Simulation summary

| Compound | Case | Method | Remark | Result |
|---|---|---|---|---|
| free pair of neutral oxygen and yttrium atoms | collision treated classically, repulsive wall only, lowest state found, as a function of relative translational energy | scalar-relativistic r2SCAN | not checked against measurements | momentum-transfer cross section (at 100 eV) 2.58 Å²; momentum-transfer cross section (at 300 eV) 1.60 Å²; momentum-transfer cross section (at 1000 eV) 0.779 Å²; momentum-transfer cross section (at 3000 eV) 0.346 Å² |
| free pair of neutral silicon and chromium atoms | collision treated classically, repulsive wall only, lowest state found, as a function of relative translational energy | scalar-relativistic LDA | not checked against measurements | momentum-transfer cross section (at 100 eV) 2.98 Å²; momentum-transfer cross section (at 300 eV) 1.78 Å²; momentum-transfer cross section (at 1000 eV) 0.819 Å²; momentum-transfer cross section (at 3000 eV) 0.370 Å² |
| free pair of neutral silicon and mercury atoms | collision treated classically, repulsive wall only, lowest state found, as a function of relative translational energy | scalar-relativistic PBE0 | not checked against measurements | momentum-transfer cross section (at 100 eV) 4.11 Å²; momentum-transfer cross section (at 300 eV) 2.57 Å²; momentum-transfer cross section (at 1000 eV) 1.35 Å²; momentum-transfer cross section (at 3000 eV) 0.679 Å² |
| an isolated pair of neutral Zr and Ru atoms | lowest electronic state found, classical scattering by the repulsive part of the potential, by centre-of-mass energy | scalar-relativistic r2SCAN | not checked against measurements | momentum-transfer cross section (at 100 eV) 4.36 Å²; momentum-transfer cross section (at 300 eV) 2.97 Å²; momentum-transfer cross section (at 1000 eV) 1.74 Å²; momentum-transfer cross section (at 3000 eV) 0.916 Å² |
| free pair of neutral palladium and bismuth atoms | collision treated classically, repulsive wall only, lowest state found, as a function of relative translational energy | scalar-relativistic LDA | not checked against measurements | momentum-transfer cross section (at 100 eV) 5.71 Å²; momentum-transfer cross section (at 300 eV) 3.80 Å²; momentum-transfer cross section (at 1000 eV) 2.19 Å²; momentum-transfer cross section (at 3000 eV) 1.23 Å² |
| free pair of neutral zirconium and thallium atoms | collision treated classically, repulsive wall only, lowest state found, as a function of relative translational energy | scalar-relativistic ωB97M-V | not checked against measurements | momentum-transfer cross section (at 100 eV) 5.63 Å²; momentum-transfer cross section (at 300 eV) 3.57 Å²; momentum-transfer cross section (at 1000 eV) 2.05 Å²; momentum-transfer cross section (at 3000 eV) 1.13 Å² |
| free pair of neutral chlorine and xenon atoms | collision treated classically, repulsive wall only, lowest state found, as a function of relative translational energy | scalar-relativistic ωB97M-V | not checked against measurements | momentum-transfer cross section (at 100 eV) 4.91 Å²; momentum-transfer cross section (at 300 eV) 2.89 Å²; momentum-transfer cross section (at 1000 eV) 1.41 Å²; momentum-transfer cross section (at 3000 eV) 0.677 Å² |
| an isolated pair of neutral Ne and Ge atoms | lowest electronic state found, classical scattering by the repulsive part of the potential, by centre-of-mass energy | scalar-relativistic MP2 | not checked against measurements | momentum-transfer cross section (at 100 eV) 2.71 Å² |
| free pair of neutral bromine and technetium atoms | collision treated classically, repulsive wall only, lowest state found, as a function of relative translational energy | scalar-relativistic MP2 | not checked against measurements | momentum-transfer cross section (at 100 eV) 4.59 Å²; momentum-transfer cross section (at 300 eV) 2.95 Å²; momentum-transfer cross section (at 1000 eV) 1.59 Å²; momentum-transfer cross section (at 3000 eV) 0.835 Å² |
| free pair of neutral lithium and tungsten atoms | collision treated classically, repulsive wall only, lowest state found, as a function of relative translational energy | scalar-relativistic LDA | not checked against measurements | momentum-transfer cross section (at 100 eV) 2.07 Å²; momentum-transfer cross section (at 300 eV) 1.13 Å²; momentum-transfer cross section (at 1000 eV) 0.515 Å²; momentum-transfer cross section (at 3000 eV) 0.218 Å² |
| free pair of neutral zinc and rhenium atoms | collision treated classically, repulsive wall only, lowest state found, as a function of relative translational energy | scalar-relativistic LDA | not checked against measurements | momentum-transfer cross section (at 100 eV) 4.35 Å²; momentum-transfer cross section (at 300 eV) 2.80 Å²; momentum-transfer cross section (at 1000 eV) 1.61 Å²; momentum-transfer cross section (at 3000 eV) 0.914 Å² |
| free pair of neutral barium and thallium atoms | collision treated classically, repulsive wall only, lowest state found, as a function of relative translational energy | scalar-relativistic ωB97M-V | not checked against measurements | momentum-transfer cross section (at 100 eV) 6.33 Å²; momentum-transfer cross section (at 300 eV) 4.06 Å²; momentum-transfer cross section (at 1000 eV) 2.36 Å²; momentum-transfer cross section (at 3000 eV) 1.32 Å² |
| homonuclear pair of neutral argon atoms in isolation | collision treated classically, repulsive wall only, lowest state found, as a function of relative translational energy | scalar-relativistic MP2 | the same calculation in r2SCAN missed its lab check on noble gases' repulsion below 80 eV; less sure, as one determinant describes the pair poorly | momentum-transfer cross section (at 100 eV) 3.74 Å²; momentum-transfer cross section (at 300 eV) 2.06 Å²; momentum-transfer cross section (at 1000 eV) 0.895 Å²; momentum-transfer cross section (at 3000 eV) 0.384 Å² |
| free pair of neutral gallium and hafnium atoms | collision treated classically, repulsive wall only, lowest state found, as a function of relative translational energy | scalar-relativistic ωB97M-V | not checked against measurements | momentum-transfer cross section (at 100 eV) 4.49 Å²; momentum-transfer cross section (at 300 eV) 2.85 Å²; momentum-transfer cross section (at 1000 eV) 1.62 Å²; momentum-transfer cross section (at 3000 eV) 0.912 Å² |
| an isolated pair of neutral Zn and Hf atoms | lowest electronic state found, classical scattering by the repulsive part of the potential, by centre-of-mass energy | scalar-relativistic r2SCAN | not checked against measurements | momentum-transfer cross section (at 100 eV) 4.32 Å²; momentum-transfer cross section (at 300 eV) 2.76 Å²; momentum-transfer cross section (at 1000 eV) 1.59 Å²; momentum-transfer cross section (at 3000 eV) 0.897 Å² |
| free pair of neutral manganese and mercury atoms | collision treated classically, repulsive wall only, lowest state found, as a function of relative translational energy | scalar-relativistic MP2 | not checked against measurements | momentum-transfer cross section (at 100 eV) 4.70 Å²; momentum-transfer cross section (at 300 eV) 2.88 Å² |
| free pair of neutral indium and platinum atoms | collision treated classically, repulsive wall only, lowest state found, as a function of relative translational energy | scalar-relativistic MP2 | not checked against measurements | momentum-transfer cross section (at 100 eV) 5.62 Å²; momentum-transfer cross section (at 300 eV) 3.72 Å² |
| free pair of neutral zirconium and cadmium atoms | collision treated classically, repulsive wall only, lowest state found, as a function of relative translational energy | scalar-relativistic Hartree-Fock | not checked against measurements | momentum-transfer cross section (at 100 eV) 5.13 Å²; momentum-transfer cross section (at 300 eV) 3.19 Å²; momentum-transfer cross section (at 1000 eV) 1.82 Å²; momentum-transfer cross section (at 3000 eV) 0.971 Å² |
| free pair of neutral sodium and palladium atoms | collision treated classically, repulsive wall only, lowest state found, as a function of relative translational energy | scalar-relativistic CCSD(T) | not checked against measurements; less sure, as one determinant describes the pair poorly | momentum-transfer cross section (at 300 eV) 2.02 Å²; momentum-transfer cross section (at 1000 eV) 1.00 Å²; momentum-transfer cross section (at 3000 eV) 0.474 Å² |
| free pair of neutral magnesium and arsenic atoms | collision treated classically, repulsive wall only, lowest state found, as a function of relative translational energy | scalar-relativistic r2SCAN | not checked against measurements | momentum-transfer cross section (at 100 eV) 3.07 Å²; momentum-transfer cross section (at 300 eV) 1.78 Å²; momentum-transfer cross section (at 1000 eV) 0.884 Å²; momentum-transfer cross section (at 3000 eV) 0.404 Å² |
| free pair of neutral scandium and gallium atoms | collision treated classically, repulsive wall only, lowest state found, as a function of relative translational energy | scalar-relativistic PBE0 | not checked against measurements | momentum-transfer cross section (at 100 eV) 3.65 Å²; momentum-transfer cross section (at 300 eV) 2.13 Å²; momentum-transfer cross section (at 1000 eV) 1.07 Å²; momentum-transfer cross section (at 3000 eV) 0.544 Å² |
| free pair of neutral hydrogen and germanium atoms | collision treated classically, repulsive wall only, lowest state found, as a function of relative translational energy | scalar-relativistic PBE0 | not checked against measurements | momentum-transfer cross section (at 100 eV) 0.847 Å²; momentum-transfer cross section (at 300 eV) 0.369 Å²; momentum-transfer cross section (at 1000 eV) 0.132 Å²; momentum-transfer cross section (at 3000 eV) 0.0414 Å² |
| free pair of neutral titanium and osmium atoms | collision treated classically, repulsive wall only, lowest state found, as a function of relative translational energy | scalar-relativistic LDA | not checked against measurements | momentum-transfer cross section (at 100 eV) 3.82 Å²; momentum-transfer cross section (at 300 eV) 2.58 Å²; momentum-transfer cross section (at 1000 eV) 1.50 Å²; momentum-transfer cross section (at 3000 eV) 0.813 Å² |
| free pair of neutral magnesium and antimony atoms | collision treated classically, repulsive wall only, lowest state found, as a function of relative translational energy | scalar-relativistic r2SCAN | not checked against measurements; the basis may hold a barely bound electron too tightly | momentum-transfer cross section (at 3000 eV) 0.537 Å² |
| free pair of neutral hafnium and bismuth atoms | collision treated classically, repulsive wall only, lowest state found, as a function of relative translational energy | scalar-relativistic r2SCAN | not checked against measurements | momentum-transfer cross section (at 100 eV) 6.05 Å²; momentum-transfer cross section (at 300 eV) 3.92 Å²; momentum-transfer cross section (at 1000 eV) 2.29 Å²; momentum-transfer cross section (at 3000 eV) 1.33 Å² |
| free pair of neutral carbon and cadmium atoms | collision treated classically, repulsive wall only, lowest state found, as a function of relative translational energy | scalar-relativistic Hartree-Fock | not checked against measurements | momentum-transfer cross section (at 100 eV) 2.63 Å²; momentum-transfer cross section (at 300 eV) 1.51 Å²; momentum-transfer cross section (at 1000 eV) 0.736 Å²; momentum-transfer cross section (at 3000 eV) 0.320 Å² |
| an isolated pair of neutral Sb and Pt atoms | lowest electronic state found, classical scattering by the repulsive part of the potential, by centre-of-mass energy | scalar-relativistic MP2 | not checked against measurements | momentum-transfer cross section (at 100 eV) 5.68 Å²; momentum-transfer cross section (at 300 eV) 3.80 Å² |
| free pair of neutral carbon and phosphorus atoms | collision treated classically, repulsive wall only, lowest state found, as a function of relative translational energy | scalar-relativistic CCSD(T) | not checked against measurements | momentum-transfer cross section (at 100 eV) 1.92 Å²; momentum-transfer cross section (at 300 eV) 0.954 Å²; momentum-transfer cross section (at 1000 eV) 0.392 Å²; momentum-transfer cross section (at 3000 eV) 0.145 Å² |
| free pair of neutral beryllium and carbon atoms | collision treated classically, repulsive wall only, lowest state found, as a function of relative translational energy | scalar-relativistic Hartree-Fock | not checked against measurements | momentum-transfer cross section (at 100 eV) 0.937 Å²; momentum-transfer cross section (at 300 eV) 0.390 Å²; momentum-transfer cross section (at 1000 eV) 0.131 Å²; momentum-transfer cross section (at 3000 eV) 0.0367 Å² |
| an isolated pair of neutral Al and Fe atoms | lowest electronic state found, classical scattering by the repulsive part of the potential, by centre-of-mass energy | scalar-relativistic CCSD(T) | not checked against measurements; less sure, as one determinant describes the pair poorly | momentum-transfer cross section (at 100 eV) 2.88 Å²; momentum-transfer cross section (at 300 eV) 1.71 Å²; momentum-transfer cross section (at 1000 eV) 0.799 Å²; momentum-transfer cross section (at 3000 eV) 0.364 Å² |
| an isolated pair of neutral P and Hg atoms | lowest electronic state found, classical scattering by the repulsive part of the potential, by centre-of-mass energy | scalar-relativistic Hartree-Fock | not checked against measurements | momentum-transfer cross section (at 100 eV) 4.21 Å²; momentum-transfer cross section (at 300 eV) 2.62 Å²; momentum-transfer cross section (at 1000 eV) 1.40 Å²; momentum-transfer cross section (at 3000 eV) 0.707 Å² |
| an isolated pair of neutral Ta and Bi atoms | lowest electronic state found, classical scattering by the repulsive part of the potential, by centre-of-mass energy | scalar-relativistic Hartree-Fock | not checked against measurements | momentum-transfer cross section (at 100 eV) 6.22 Å²; momentum-transfer cross section (at 300 eV) 3.99 Å²; momentum-transfer cross section (at 1000 eV) 2.31 Å²; momentum-transfer cross section (at 3000 eV) 1.34 Å² |